{"formula": "reaction MoO2(acac)2* → MoO(acac)2* + O* on Mo(321)", "case": "acac: acetylacetonate", "xc": "rev-vdW-DF2", "remark": "the barrier may be far too high, as the path may not begin at the reactant's lowest pose", "Mo-O distance in the transition state (breaking bond) [Å]": 3.42, "magnitude of the transition state's imaginary frequency (rigid slab) [cm-1]": 100, "net Bader charge on the adsorbate in the transition state [e]": -3.19}
{"formula": "MoOI2* → MoI2* + O* on the Mo/Si-terminated (110) surface of tetragonal MoSi2", "xc": "rev-vdW-DF2", "Mo-O distance in the transition state (breaking bond) [Å]": 2.66, "magnitude of the transition state's imaginary frequency (rigid slab) [cm-1]": 58, "net Bader charge on the adsorbate in the transition state [e]": -1.75, "zero-point correction to the forward barrier [eV]": -0.03}